Simulation summary

r2SCAN-D4//ωB97X-D3(BJ) run on dissociative electron ionisation of an isolated WSCl molecule into WS⁺, atomic chlorine and 2 outgoing electrons (remark: not checked against measurements) finished: thermodynamic energy threshold E_thr at 0 K = 12.32 eV
B2GP-PLYP-D3(BJ)//ωB97X-D3(BJ) run on gas-phase dissociative ionization e⁻ + PGMEA → CH3OCH2CH(O)CH3⁺ (rearranged) + CH3CO + 2 e⁻, parent molecule: 1-methoxy-2-propyl acetate (remark: this method's mean absolute error is over its lab check's limit) finished: thermodynamic energy threshold E_thr at 0 K = 9.84 eV
PBE0-D3(BJ)//ωB97X-D3(BJ) run on dissociative electron attachment to gas-phase NiCl(OH) forming OH⁻ and NiCl (remark: not checked against measurements) finished: thermodynamic energy threshold E_thr at 0 K = 2.16 eV
PBE0-D3(BJ)//ωB97X-D3(BJ) run on the gas-phase dissociative electron attachment e⁻ + OsOCl4 → OsCl4 + O⁻ (remark: not checked against measurements; a ground state's spin is unsure) finished: thermodynamic energy threshold E_thr at 0 K = 3.12 eV
CCSD(T)//ωB97X-D3(BJ) run on dissociative attachment process e + CoHF2 → H + CoF2⁻ in the gas phase (remark: not checked against measurements; spin-contaminated) finished: thermodynamic energy threshold E_thr at 0 K = -0.58 eV
CCSD(T)//ωB97X-D3(BJ) run on gas-phase dissociative ionization e⁻ + GeH3Me → GeH3⁺ + CH3 + 2 e⁻ (remark: not checked against measurements) finished: thermodynamic energy threshold E_thr at 0 K = 11.30 eV
B2GP-PLYP-D3(BJ)//ωB97X-D3(BJ) run on Co(NO)(N2)⁺ + CO + 2e⁻ channel in electron ionization of gas-phase Co(CO)(NO)(N2) (remark: not checked against measurements) finished: thermodynamic energy threshold E_thr at 0 K = 8.36 eV
B2GP-PLYP-D3(BJ)//ωB97X-D3(BJ) run on dissociative attachment process e + MoO2I2 → I + MoO2I⁻ in the gas phase (remark: not checked against measurements) finished: thermodynamic energy threshold E_thr at 0 K = 0.75 eV
B2GP-PLYP-D3(BJ)//ωB97X-D3(BJ) run on gas-phase dissociative ionization e⁻ + CNMe → CN⁺ + CH3 + 2 e⁻, parent molecule: methyl isocyanide (remark: this method's mean absolute error is over its lab check's limit) finished: thermodynamic energy threshold E_thr at 0 K = 18.32 eV
CCSD(T)//ωB97X-D3(BJ) run on FNO + O⁻ channel of DEA to gaseous FNO2 (remark: not checked against measurements) finished: thermodynamic energy threshold E_thr at 0 K = 1.34 eV
B2GP-PLYP-D3(BJ)//ωB97X-D3(BJ) run on gas-phase dissociative electron attachment e⁻ + ZnH(SiMe3) → ZnH⁻ + SiMe3 (remark: not checked against measurements) finished: thermodynamic energy threshold E_thr at 0 K = 2.13 eV
ωB97M-V//ωB97X-D3(BJ) run on the gas-phase dissociative ionization e⁻ + Rh(C5Me5)(C2H4) → Rh(C5Me5) + C2H4⁺ + 2 e⁻ (remark: not checked against measurements) finished: thermodynamic energy threshold E_thr at 0 K = 12.15 eV
ωB97M-V//ωB97X-D3(BJ) run on dissociative attachment process e + BH(OH)2 → H + B(OH)2⁻ in the gas phase (remark: not checked against measurements) finished: thermodynamic energy threshold E_thr at 0 K = 3.99 eV
r2SCAN-D4//ωB97X-D3(BJ) run on MoCl2 + F⁻ channel of DEA to gaseous MoFCl2 (remark: not checked against measurements) finished: thermodynamic energy threshold E_thr at 0 K = 2.01 eV
CCSD(T)//ωB97X-D3(BJ) run on dissociative electron attachment to gas-phase HfCl2(OH)2 producing HfCl2(OH)⁻ and OH (remark: not checked against measurements) finished: thermodynamic energy threshold E_thr at 0 K = 4.59 eV
r2SCAN-D4//ωB97X-D3(BJ) run on dissociative ionization of gaseous NiF(OH) by electron impact to give NiF + OH⁺ + 2 e⁻ (remark: not checked against measurements; an electronic state is unsure) finished: thermodynamic energy threshold E_thr at 0 K = 17.35 eV
CCSD(T)//ωB97X-D3(BJ) run on gas-phase dissociative electron attachment e⁻ + CrO2Me2 → CrO2Me + CH3⁻ (remark: not checked against measurements; some of this molecule's thresholds have a large triples correction) finished: thermodynamic energy threshold E_thr at 0 K = 2.53 eV
B2GP-PLYP-D3(BJ)//ωB97X-D3(BJ) run on gas-phase ion-pair formation e⁻ + Mo(cod) → Mo⁻ + cod⁺ + e⁻, cod: 1,5-cyclooctadiene (remark: not checked against measurements) finished: thermodynamic energy threshold E_thr at 0 K = 9.98 eV
ωB97M-V//ωB97X-D3(BJ) run on IrOCl + O⁻ channel of DEA to gaseous IrO2Cl (remark: not checked against measurements; unsure, as CCSD(T) disagrees) finished: thermodynamic energy threshold E_thr at 0 K = 3.09 eV
B2GP-PLYP-D3(BJ)//ωB97X-D3(BJ) run on the gas-phase dissociative ionization e⁻ + TiClBr → TiCl⁺ + Br + 2 e⁻ (remark: not checked against measurements) finished: thermodynamic energy threshold E_thr at 0 K = 11.40 eV
ωB97M-V//ωB97X-D3(BJ) run on gas-phase dissociative electron attachment e⁻ + PtMe(cod) → Pt(cod)⁻ + CH3, cod: 1,5-cyclooctadiene (remark: not checked against measurements) finished: thermodynamic energy threshold E_thr at 0 K = 2.14 eV
ωB97M-V//ωB97X-D3(BJ) run on the gas-phase ion-pair formation e⁻ + C5Me5 → C10H14⁺ (SMILES C=C1C(C)=C(C)C(C)=C1C) + H⁻ + e⁻, parent molecule: pentamethylcyclopentadienyl radical (remark: not checked against measurements) finished: thermodynamic energy threshold E_thr at 0 K = 8.50 eV
CCSD(T)//ωB97X-D3(BJ) run on gas-phase dissociative ionization e⁻ + SnMe(OMe) → SnMe + OCH3⁺ (rearranged) + 2 e⁻ (remark: not checked against measurements) finished: thermodynamic energy threshold E_thr at 0 K = 10.59 eV
ωB97M-V//ωB97X-D3(BJ) run on the gas-phase ion-pair formation e⁻ + SnMe3(SiCl3) → SnMe2(SiCl3)⁺ + CH3⁻ + e⁻ (remark: not checked against measurements) finished: thermodynamic energy threshold E_thr at 0 K = 9.65 eV